Calculated properties

formula	space group	theory	remark	result
LiGeBiTe3	P3m1	MACE-MPA-0 (machine-learned potential)	-	C44 8.67 GPa; isotropic Poisson ratio (VRH) 0.297; polycrystalline P-wave velocity 2.643 km/s; polycrystalline shear wave velocity 1.419 km/s; θD from elastic constants 152.9 K
RuCu4Al2 intermetallic	I4mm	MACE-MPA-0 (machine-learned potential)	-	C44 0.99 GPa; isotropic Poisson ratio (VRH) 0.458
RbTlZn2Bi2	P-3m1	PET-OMat-S (machine-learned potential)	-	C44 10.02 GPa; isotropic Poisson ratio (VRH) 0.250; polycrystalline P-wave velocity 2.378 km/s; polycrystalline shear wave velocity 1.373 km/s; θD from elastic constants 139.3 K
AgGa3As2Te2	P-4m2	PET-MAD-S 1.6 (machine-learned potential)	-	C44 27.90 GPa; isotropic Poisson ratio (VRH) 0.298; polycrystalline P-wave velocity 3.902 km/s; polycrystalline shear wave velocity 2.094 km/s; θD from elastic constants 233.1 K
Cd3PtAu2	P4/mmm	PET-OMAD-S (machine-learned potential)	-	C44 41.18 GPa; isotropic Poisson ratio (VRH) 0.392; polycrystalline P-wave velocity 3.321 km/s; polycrystalline shear wave velocity 1.398 km/s; θD from elastic constants 180.7 K
nickel indium tin antimonide Ni4In3Sn2Sb	P3m1	PET-OMat-S (machine-learned potential)	-	C44 46.91 GPa; isotropic Poisson ratio (VRH) 0.350; polycrystalline P-wave velocity 3.897 km/s; polycrystalline shear wave velocity 1.874 km/s; θD from elastic constants 234.4 K
TiZn7 intermetallic	Fm-3m	SevenNet-0 (machine-learned potential)	-	C44 10.55 GPa; highest zone-center phonon frequency of the computed cell 161.7 cm-1; isotropic Poisson ratio (VRH) 0.434; polycrystalline P-wave velocity 3.806 km/s; polycrystalline shear wave velocity 1.297 km/s; θD from elastic constants 176.4 K
SrCoCuZn intermetallic	R3m	PBEsol	doubtful: the cell is unstable against strain in DFT	C44 13.48 GPa; isotropic Poisson ratio (VRH) 0.300; polycrystalline P-wave velocity 4.231 km/s; polycrystalline shear wave velocity 2.261 km/s; θD from elastic constants 280.4 K
Rh6CuNiGa8 intermetallic	I4/mmm	MACE-MPA-0 (machine-learned potential)	-	C44 59.76 GPa; isotropic Poisson ratio (VRH) 0.373; polycrystalline P-wave velocity 4.802 km/s; polycrystalline shear wave velocity 2.159 km/s; θD from elastic constants 302.5 K
AgAl5 intermetallic	P4/mmm	EAM (force field)	-	C44 32.01 GPa; isotropic Poisson ratio (VRH) 0.357; polycrystalline P-wave velocity 5.537 km/s; polycrystalline shear wave velocity 2.612 km/s; θD from elastic constants 342.8 K
indium gallium antimonide In6GaSb7	R3	PBEsol	-	C44 19.02 GPa; isotropic Poisson ratio (VRH) 0.289; theoretical Vickers hardness (Hv, empirical model) 3.246 GPa; polycrystalline P-wave velocity 3.577 km/s; polycrystalline shear wave velocity 1.947 km/s; θD from elastic constants 200.2 K
FeCo3	P63/mmc	EAM (force field)	-	C44 55.27 GPa; isotropic Poisson ratio (VRH) 0.361; polycrystalline P-wave velocity 5.298 km/s; polycrystalline shear wave velocity 2.473 km/s; θD from elastic constants 370.3 K
scandium copper sulfide ScCuS2	R-3m	PBEsol	-	C44 0.16 GPa
YbSb2O4I	P4/mmm	MACE-MPA-0 (machine-learned potential)	-	C44 5.70 GPa; isotropic Poisson ratio (VRH) 0.359; polycrystalline P-wave velocity 3.391 km/s; polycrystalline shear wave velocity 1.590 km/s; θD from elastic constants 205.4 K
Cu3Al3SiSe8	P-4	PET-MAD-S 1.6 (machine-learned potential)	-	C44 40.51 GPa; isotropic Poisson ratio (VRH) 0.288; polycrystalline P-wave velocity 4.482 km/s; polycrystalline shear wave velocity 2.446 km/s; θD from elastic constants 288.3 K
lead aluminum niobium oxide Pb2AlNbO6	Fm-3m	HSE06	-	C44 118.2 GPa; isotropic Poisson ratio (VRH) 0.278; polycrystalline P-wave velocity 6.060 km/s; polycrystalline shear wave velocity 3.361 km/s; θD from elastic constants 487.1 K
SrHfTeO6	P312	SevenNet-l3i5 (machine-learned potential)	-	C44 33.54 GPa; isotropic Poisson ratio (VRH) 0.294; polycrystalline P-wave velocity 4.849 km/s; polycrystalline shear wave velocity 2.617 km/s; θD from elastic constants 351.2 K
Mn2FeGa intermetallic	P4/mmm	MACE-MPA-0 (machine-learned potential)	-	C44 117.3 GPa; isotropic Poisson ratio (VRH) 0.317; polycrystalline P-wave velocity 5.197 km/s; polycrystalline shear wave velocity 2.689 km/s; θD from elastic constants 383.5 K
silver lithium indium telluride AgLiIn2Te4	I-4	PET-OMat-S+D3(BJ) (machine-learned potential)	-	C44 15.09 GPa; isotropic Poisson ratio (VRH) 0.357; polycrystalline P-wave velocity 2.927 km/s; polycrystalline shear wave velocity 1.379 km/s; θD from elastic constants 144.6 K
zirconium iridium palladium silicide Zr2IrPd3Si4	P-4m2	PET-OMat-S (machine-learned potential)	-	C44 36.90 GPa; isotropic Poisson ratio (VRH) 0.364; polycrystalline P-wave velocity 5.290 km/s; polycrystalline shear wave velocity 2.443 km/s; θD from elastic constants 324.6 K
lanthanum thallium telluride LaTlTe2	R-3m	MACE-MPA-0 (machine-learned potential)	-	C44 15.77 GPa; isotropic Poisson ratio (VRH) 0.276; polycrystalline P-wave velocity 2.792 km/s; polycrystalline shear wave velocity 1.552 km/s; θD from elastic constants 151.9 K
Cd3Zn5S6Se2	P3m1	Stillinger-Weber (force field)	-	C44 30.86 GPa; isotropic Poisson ratio (VRH) 0.303; polycrystalline P-wave velocity 5.142 km/s; polycrystalline shear wave velocity 2.732 km/s; θD from elastic constants 323.1 K
InGaMgSe4	R3m	PBEsol	-	C44 12.11 GPa; isotropic Poisson ratio (VRH) 0.340; polycrystalline P-wave velocity 3.657 km/s; polycrystalline shear wave velocity 1.802 km/s; θD from elastic constants 205.3 K
SrLa2SnO6	R-3	SevenNet-l3i5 (machine-learned potential)	-	C44 38.97 GPa; isotropic Poisson ratio (VRH) 0.277; polycrystalline P-wave velocity 5.060 km/s; polycrystalline shear wave velocity 2.809 km/s; θD from elastic constants 367.8 K
SiSn	P3m1	PET-OMat-S (machine-learned potential)	-	C44 31.33 GPa; isotropic Poisson ratio (VRH) 0.225; theoretical Vickers hardness (Hv, empirical model) 5.301 GPa; polycrystalline P-wave velocity 4.761 km/s; polycrystalline shear wave velocity 2.836 km/s; θD from elastic constants 308.1 K
lanthanum bismuth copper oxide LaBiCu2O4	P-3m1	SevenNet-l3i5 (machine-learned potential)	-	C44 9.59 GPa; isotropic Poisson ratio (VRH) 0.401; polycrystalline P-wave velocity 4.695 km/s; polycrystalline shear wave velocity 1.906 km/s; θD from elastic constants 244.9 K
NiCoAl4 intermetallic	P3m1	PET-OMat-S (machine-learned potential)	-	C44 56.85 GPa; isotropic Poisson ratio (VRH) 0.302; polycrystalline P-wave velocity 6.345 km/s; polycrystalline shear wave velocity 3.380 km/s; θD from elastic constants 469.4 K
MgPd5Sn intermetallic	P4/mmm	PET-OMat-S (machine-learned potential)	-	C44 62.79 GPa; isotropic Poisson ratio (VRH) 0.354; polycrystalline P-wave velocity 4.302 km/s; polycrystalline shear wave velocity 2.043 km/s; θD from elastic constants 264.1 K
TiPd	P4/nmm	PET-MAD-S 1.6 (machine-learned potential)	-	C44 79.80 GPa; isotropic Poisson ratio (VRH) 0.331
lithium niobium ruthenium germanide LiNbRuGe	F-43m	PBEsol	-	C44 119.5 GPa; isotropic Poisson ratio (VRH) 0.301; polycrystalline P-wave velocity 6.001 km/s; polycrystalline shear wave velocity 3.204 km/s; θD from elastic constants 443.7 K
BaScSiF	P4/nmm	PET-MAD-S 1.6 (machine-learned potential)	-	C44 21.51 GPa; isotropic Poisson ratio (VRH) 0.269; polycrystalline P-wave velocity 4.601 km/s; polycrystalline shear wave velocity 2.586 km/s; θD from elastic constants 291.1 K
VNbFe4	F-43m	r²SCAN	doubtful: the cells may be in different spin or electronic states, so their differences needn't come from the stated change	C44 111.3 GPa; largest on-site spin moment 2.449 μB